Simulation summary

TiN(111) with 1 ML NH on the next N sites and adsorbed CH2, adsorbed as the whole molecule, 1.08 per square nanometre by vdW-DF2 (remark: an idealized termination; at best metastable, as a reacted form is lower in r2SCAN+rVV10) => shortest bond from adsorbate C to surface Ti 2.16 Å